First-principles data

formula & space group & case & theory & remark & result \\
\hline
the aqueous cleavage of the Si-Si bond of SiH2(SiH3)-SiH3 (a cluster model of silicon) by NH3 & - & 3 further explicit waters, etchant at 1 mol/L, direct path with no adduct & DLPNO-CCSD(T)/CBS//B3LYP-D4 plus ωB97M-V/SMD solvation & this method missed its lab check & Δ‡G at 25 °C (greatest increase from the reactants or any preceding local minimum) 164.0 kJ/mol; log10 of the per-bond transition state theory rate in s⁻¹ at 25 °C in 1 M etchant -15.9 \\
clean (110) facet of W & - & reaction [C4H10O3P]H* + Hf(NEtMe)4 → [C4H10O3P]Hf(NEtMe)3* + HNEtMe (Hf(NEtMe)4 = tetrakis(ethylmethylamido)hafnium) at a full inhibitor layer of butylphosphonic acid (bound by BuPO3H2 → PC4H10O3* + ½ H2; 5.4 per nm²), less one molecule per cell,, 1.48 nm² supercell & optB88-vdW//r2SCAN+rVV10 & not checked against measurements; a chelated product may be lower; a product has no bond to the surface, and might desorb; the reference layer relaxed to a lower form & ΔE, separated reactants → adsorbed products -0.21 eV \\
wurtzite-structure ZnO with 8.33% of its cation sites occupied by Mg & - & zero stress, one Zn$_{44}$Mg$_{4}$O$_{48}$ SQS supercell, coherent switching path through the planar layered-hexagonal structure & DFT (PBEsol) & the same calculation in r2SCAN+rVV10 missed its lab check; real films switch at far lower fields & intrinsic coercive field from max. dE/dP along the path, forward switching 18.0 MV/cm; E$_{c}$ (intrinsic, max. path slope, backward) 17.3 MV/cm \\
copper & Fm-3m, cubic & Ru randomly substituted for Cu, 2.9 for every 100 atomic sites of the perfect crystal & DFT (PBEsol) & - & typical nearest-neighbor distance d(Ru–Ru) 3.94 Å; typical nearest-neighbor distance from Ru to Cu 2.54 Å; typical nearest-neighbor distance d(Cu–Cu) 2.51 Å \\
beta-trisilicon tetranitride & - & substitutional phosphorus on the silicon site, μ$_{tot}$(q = -1) = 0 μB, μ$_{tot}$(q = -2) = 1 μB & DD-r2SCAN + one-dimensional multiphonon theory with HSE06 coupling & it has rearranged away from the named sites; one charge is never the lowest (negative U); from an extrapolated curve; such values missed their lab check badly, and real capture can be far faster & σ$_{n}$(T = 300 K) for direct multiphonon capture of an electron at a defect of charge -1 1.8e-18 cm² \\
atomic O adsorbed on bare bixbyite In2O3(111) & - & areal density of adsorbates: 0.56 nm⁻² & r2SCAN+rVV10 & a bond of the surface opens & E$_{def}$(surface) 1.07 eV; interaction energy of the strained adsorbate and surface in the distortion/interaction analysis -3.28 eV; nonlocal dispersion contribution to the adsorption energy -0.09 eV; zero-point energy change upon adsorption (ΔZPE) 0.08 eV; highest harmonic ν̃ of the adsorbate 881 1/cm \\
monoclinic HfO$_{2}$(-111) hydroxylated to 2.3 bridged and 2.3 terminal OH groups/nm² & - & C atom (bonded to 3 H and N; one of 10 alike) of intact adsorbed Ta(NMe2)5, adsorbed at an areal density of 0.76/nm² & HSE06 ΔSCF on r2SCAN+rVV10 geometries & its lab check passed, but had no case like this; at best metastable, as a reacted form is lower & C 1s binding energy (referenced to the vacuum level of the adsorbate-free surface, calibrated to one measured line) 290.26 eV \\
strontium- and zirconium-codoped wurtzite GaN, with 8.33% and 8.33% of cation sites occupied, respectively & - & unstressed, disorder represented by a single Ga$_{40}$Sr$_{4}$Zr$_{4}$N$_{48}$ quasirandom cell & DFT (PBEsol) & not checked against measurements & lattice constant a 3.284 Å; lattice parameter c 5.263 Å \\
low-density a-InGaZnO$_{4}$ (ρ = 5.53 g/cm³) & - & O atom (neighbours Ga at 1.85 Å (which has 4 O), Zn at 1.90 Å (5 O), Zn at 1.92 Å (3 O); 2.61 Å from the defect) at an O vacancy holding two H (charge +1; as two H on metals; the missing O was bonded to 1 Ga and 2 Zn; nearest metals Zn at 1.8 Å, Ga at 2.2 Å, Zn at 2.5 Å, Zn at 3.3 Å and Ga at 3.7 Å) & LAK on r2SCAN geometries & a learned potential made the glass; the structure isn't a minimum in HSE06; this form is never the stable one in HSE06 & s-projected atomic spin population (PAW sphere) 0.003 electrons; p spin population ρ$_{p}$ inside the atom's PAW sphere 0.126 electrons \\
Al & Fm-3m & cleavage through a sheet of interstitial He in the (111) plane, 3.63 He per nm² or 1 per 4 primitive cells of the plane, neutral cell, cut between atomic planes 2.30 Å apart & RPBE on rescaled r2SCAN geometries & not checked against measurements; the guests by themselves already part the crystal & change in unrelaxed cleavage energy per He atom with respect to the pristine crystal -2.13 eV; σ$_{max}$ of the rigid traction–separation curve (estimated at the r²SCAN peak position) 2.33 GPa; relative change in cohesive strength vs. the pure crystal (estimated at the r2SCAN peak-stress separation) -78.5 % \\
clean TiN (100) facet & - & reaction SiMe(NMe2)3 → C7H20N3Si* + H* (by C-H scission, on the surface's metal atoms; SiMe(NMe2)3 = tris(dimethylamino)(methyl)silane), 1.16 nm² supercell, gas pressure 10 Pa & transition-state theory on r2SCAN+rVV10 & this method missed its lab check on sticking probabilities & E$_{a}$(from adsorbed state, 250 °C) in the Arrhenius rate law 1.50 eV; log10 of the pre-exponential factor for the reaction from the adsorbed state in s⁻¹ at 250 °C 12.7; log10[k(250 °C)/s⁻¹] for the adsorbed precursor state reacting -1.8; log10(k$_{rev}$/s⁻¹) at 250 °C 1.0; log10 of the reaction probability per impingement at T = 250 °C -11.6 \\
Rh surface vacancy at the fcc Rh (100) surface & - & larger supercell (175 sites), unreconstructed surface & DFT (PBEsol) & the same calculation in r2SCAN missed its lab check on pure metals' adatoms & hopping barrier 1.08 eV \\